Computed values

We ran r2SCAN meta-GGA on K3EuSi3O10H2 (Pnma) and found that its calculated Eg^dir is 0.81 eV.
When SrNb4O6 (P4/mmm) is calculated with r2SCAN meta-GGA, the real part of the dielectric function at 633 nm is 2.0 and the imaginary part of the relative permittivity at 633 nm is 13.
When Al2AuPd9 (P4/mmm) is calculated with r2SCAN meta-GGA, the ρλ along the worst axis is 14.3 ×10⁻¹⁶ Ω m².
We ran r2SCAN+rVV10 on ordered FrI0.75Cl0.25 (Cmmm) and found that its number of electrons in occupied 5p states per I atom is 5.7, its centroid of the occupied I 5p PDOS (E_VBM = 0) is -0.38 eV, its number of electrons in occupied 3p states per Cl atom is 5.8 and its centroid of the occupied Cl 3p PDOS (E_VBM = 0) is -1.08 eV.
When CuHo3GeS7 (P63) is calculated with r2SCAN meta-GGA, the EFG Vzz (Cu) is 9.42 ×10²¹ V/m², the ηQ(Cu) is 0.00, the magnitude of the Cu quadrupole coupling constant is 50.1 MHz, the highest zero-field quadrupole resonance frequency of the Cu nuclei is 25.0 MHz, the EFG Vzz (Ge) is -1.71 ×10²¹ V/m² and the ηQ(Ge) is 0.00.
We ran r2SCAN meta-GGA on AgBa (Cmcm) and found that its mean net atomic charge of Ba from Bader analysis is 1.11 e and its mean net atomic charge of Ag from Bader analysis is -1.11 e.
We ran r2SCAN meta-GGA on orthorhombic BaF2 (Pnma) and found that its Pugh's ratio B/G is 2.91, its longitudinal wave velocity is 4.04 km s⁻¹, its S-wave velocity VS is 1.96 km s⁻¹, its average sound velocity is 2.20 km s⁻¹, its ΘD is 251 K and its minimum lattice thermal conductivity is 0.65 W/(m·K). In experiments on BaF2 (cubic, Fm-3m), the Debye temperature is 282 K. In experiments on BaF2 (fluorite, Fm-3m), the longitudinal speed of sound is 4.342 km/s (298 K, Hill average, pulse superposition) and the transverse speed of sound is 2.28 km/s (polycrystal).
We ran r2SCAN+U on ScFeMgO4 (Imma) and found that its Néel temperature is 22 K, its magnetic transition temperature (MFA) is 33 K, its ΘCW is -72 K, its magnon energy bandwidth is 5.4 meV, its fastest spin-wave speed is 3.4 km s⁻¹ and its minimum spin-wave velocity is 0.85 km s⁻¹.